{"formula": "Pb3TiO6", "sg": "Cmc21", "xc": "G0W0@r²SCAN (with r²SCAN's spin-orbit coupling added)", "theoretical least direct gap by G0W0 with spin-orbit coupling [eV]": 2.40, "theoretical excess of the least direct gap over the band gap by G0W0 with spin-orbit coupling [eV]": 0.21}
{"formula": "F11N5Sb2", "sg": "C2/c", "xc": "G0W0@r²SCAN (with r²SCAN's spin-orbit coupling added)", "theoretical least direct gap by G0W0 with spin-orbit coupling [eV]": 8.66, "theoretical excess of the least direct gap over the band gap by G0W0 with spin-orbit coupling [eV]": 0.03}